First-principles data

tetragonal GeHfO4(100) slab (P4/nbm), 10.2 Å thin film by DFT (r2SCAN) → surface energy σ 1.1 J/m2
Y2IrIn (P4/mmm), (110) surface, 7.3 Å film by r2SCAN+SOC (remark: doubtful: it includes the strain energy of another functional's geometry) → surface energy σ 1.1 J/m2
TiNb2N3 (P-6m2), (11-20) surface, 8.7 Å film by DFT (PBEsol) → surface energy σ 3.0 J/m2
monoclinic BaO3PtSr(100) slab (C2/m), 12.9 Å thin film by AM05 (remark: doubtful: it includes the strain energy of another functional's geometry) → surface energy σ 0.6 J/m2
hexagonal Ba3Ca(11-20) slab (P-6m2), 8.4 Å thin film by HSEsol (remark: doubtful: it includes the strain energy of another functional's geometry) → surface energy σ 0.3 J/m2
monoclinic Au6CrPd2(010) slab (C2/m), 7.9 Å thin film by DFT (r2SCAN) (remark: not the ground state) → surface energy σ 1.3 J/m2
CaY2Te3 (P-3m1), (11-20) surface, 4.4 Å film by vdW-DF2 (remark: doubtful: it includes the strain energy of another functional's geometry) → surface energy σ 0.6 J/m2
hexagonal AgGeSc(11-20) slab (P-6m2), 10.8 Å thin film by DFT (r2SCAN) → surface energy σ 1.3 J/m2